Simulation summary

| formula | space group | system | theory | ionization energy [eV] |
|---|---|---|---|---|
| BaCu2P4 (0 1 0) | #70 | 5.0 Å film | r²SCAN | 3.69 |